ωB97M-V//ωB97X-D3(BJ) run on gas-phase dissociation GeH(OMe)3⁺ → GeH(OMe)2 + OCH3⁺ (rearranged) (remark: not checked against measurements) finished: energy change on dissociation at 0 K = 1.55 eV
RPBE//rev-vdW-DF2 run on bond-breaking step MoCl4* → MoCl3* + Cl* on chlorine-precovered molybdenum (110), 8.0 Cl nm⁻², 1.12 nm² cell (remark: the barrier may be far too high, as the path may not begin at the reactant's lowest pose; any barrier to entering the layer is left out) finished: E_TS − E(gas-phase reactant) = 2.72 eV
DFT-r2SCAN run on amorphous Ga-Zn oxide (Ga:Zn = 1:1), Ga atom (bonded to 4 O; 2.52 Å from the defect) at interstitial H (charge -1; as a hydroxyl; nearest metals Zn at 2.3 Å, Ga at 2.3 Å, Ga at 2.5 Å, Ga at 3.2 Å and Zn at 3.3 Å) (remark: not checked against measurements; a learned potential made the glass; it may ionize in a larger cell; metals trap two of the electrons, and in HSE06 such forms are almost never as stable as charge +1; includes a lasting rearrangement of the glass; without the cell's charged background, about 0.2 eV higher per unit of positive charge; with the core hole its sign may differ) finished: initial-state Ga 1s core-level binding energy shift relative to the Ga average in the defect-free film = -0.32 eV, initial-state Ga 1s core-level shift (CLS) from the same atom's binding energy in the pristine structure = -0.35 eV
ωB97M-V//ωB97X-D3(BJ) run on gas-phase dissociation Pd(allyl)(NH2)⁻ → Pd(allyl) + NH2⁻ (remark: not checked against measurements; unsure, as CCSD(T) disagrees) finished: energy change on dissociation at 0 K = 2.80 eV
PBEsol + Boltzmann transport run on fcc Ir(111) under a thin melt-quenched Al2O3 layer, layer of 49 atoms per nm², mean of 2 samples, 102 Å² surface cell (remark: the same calculation in r2SCAN missed its lab check; a learned potential made the layer) finished: degree of diffuse electron scattering, 1 - p (0 when purely specular) = 0.792, resistivity size-effect coefficient per surface, Δρ × t, thick-film limit = 4.65 μΩ cm nm
DFT (LDA) run on wurtzite AlN co-doped with Ca (16.7% of cation sites) and Si (16.7% of cation sites), (0001) film at +2% biaxial strain, one quasi-random Al32Ca8Si8N48 cell (remark: the same calculation in r2SCAN+rVV10 missed its lab check) finished: in-plane optical dielectric constant (perpendicular to c) = 4.87, high-frequency dielectric constant parallel to the c axis = 4.96
RPBE run on hcp ruthenium [P63/mmc], boron diffusing interstitially, path: the lowest for long-range travel along one line finished: migration energy barrier = 1.68 eV
DFT-r2SCAN run on R3m InGaZnO4 with 11.1% of the Zn atoms replaced by Si (1.4×10²¹ cm⁻³), crystal with Ga and Zn in separate layers, periodic array of neutral dopants, at the undoped r2SCAN lattice, no spin-orbit coupling (remark: the same calculation in HSE06 missed its lab check) finished: optical effective mass along the c axis (undoped host, rigid bands, same electron concentration) = 1.01 m_0, rigid-band optical mass m*_opt perpendicular to c of the undoped crystal at matched electron density = 0.540 m_0
a collision-limit estimate on PBE0-D3(BJ) run on gas-phase reaction NbCl5(OMe2) → NbCl5 + Me2O (remark: not checked against measurements) finished: log10(k∞,max/s⁻¹) at 200 °C = 10.7, log10(k∞,max/s⁻¹) at 300 °C = 11.9, log10(k∞,max/s⁻¹) at 400 °C = 12.7
DFT-HSE06 run on zinc-blende ZnS, V_Zn–V_Zn center, in its lowest form at each charge (remark: the pair may not be bound; an unsure charge correction; not checked against measurements) finished: relaxation volume ΔV_rel of the -3 charge state, Fermi energy at the valence band edge = -11.2 Å³, V_rel (q = -3, E_F = CBM) = -41.6 Å³
HISS run on an O vacancy near the interface of amorphous HfO2 on amorphous InGa3Zn2O8, 0.2 Å into the amorphous HfO2 from interface 1, at a site bonded to 2 Hf + 1 In, Fermi level at the VBM of amorphous InGa3Zn2O8, against O2 molecules (remark: one site in one model; not checked against measurements) finished: defect formation energy E_f for q = 0 = 4.37 eV
HSE06 on r²SCAN geometries run on a-InGaZnO (In:Ga:Zn = 4:1:1), In atom (bonded to 6 O; 3.78 Å from the defect) (the higher in coupling of 2 such) at an O vacancy holding two H (charge +2; as one H on metal and a hydroxyl; the missing O was bonded to 2 In, 1 Ga and 1 Zn; nearest metals In at 1.6 Å, Ga at 2.4 Å, In at 2.5 Å, Zn at 2.8 Å and In at 3.7 Å) (remark: such values missed their lab check, which had only other elements; a learned potential made the glass) finished: ¹¹⁵In quadrupolar coupling constant C_Q = 369 MHz
DFT-PBEsol run on hydroxylated bixbyite In2O3(111), with 3.4 bridging OH per nm², band of the antisymmetric Hf-Cl stretch of Cl bonded to Hf (mixed with the skeletal bend at In bonded to six O; the higher in wavenumber of 2 such; one mode per cell) at the reacting site after the step O-H* + HfCl4 → O-HfCl3* + HCl, 1.8 nm² cell (remark: not checked against measurements; the product may have lower forms; less sure, as it couples to atoms that were held) finished: IR intensity per cell with the field normal to the surface = 2.1 km/mol
PBEsol + Boltzmann transport run on fcc Rh(111) under a graphene monolayer, 100 Å² surface cell (remark: the same calculation in r2SCAN missed its lab check) finished: degree of diffuse electron scattering, 1 - p (0 when purely specular) = 0.633, resistivity size-effect coefficient per surface, Δρ × t, thick-film limit = 3.31 μΩ cm nm
ωB97M-V//PBE0-D3(BJ) in PySCF run on gas-phase reaction ZrEt(OMe)3 → Zr(OMe)3 + Et (remark: not checked against measurements) finished: bond dissociation energy at 298 K (as an enthalpy) = 276.1 kJ/mol
binary-encounter-Bethe (BEB) theory on Hartree-Fock orbitals with an ωB97M-V threshold run on gaseous SiCl2(PH3), name: dichloro(phosphine)silicon (remark: not checked against measurements) finished: electron-impact total ionization cross section (TICS) at 70 eV = 14.3 Å², electron-impact total ionization cross section (TICS) at 100 eV = 13.4 Å², electron-impact total ionization cross section (TICS) at 200 eV = 10.1 Å², electron-impact total ionization cross section (TICS) at 500 eV = 5.66 Å², electron-impact total ionization cross section (TICS) at 1000 eV = 3.36 Å²